According to r²SCAN+U with independent particles and r²SCAN+U's gap, Fe2 Mg1 O6 Pd1 [R3, No. 146] (gap: own, wavelength: 589, thickness: 200) has a spread in the absorption edge across light polarizations of 0.01 eV, an absorption coefficient at 589 nm of 17.06 per μm, a theoretical maximum solar cell efficiency for a film 200 nm thick of 29.3 % and a high-frequency dielectric constant ε∞ in the independent-particle approximation of 8.17. At the r²SCAN+D4 level, Mo1 Nb1 P8 Si4 [Pm, No. 6] shows a calculated bandgap of 0.00 eV.